[AM05] hcp Ho in P63/mmc (remark: 4f moments left out): spin magnetic moment of Ho = 0.00 Bohr magnetons; vs experiment: ordered moment 9.7 μB (for Ho, approximate, conical spin arrangement about c axis, neutron diffraction)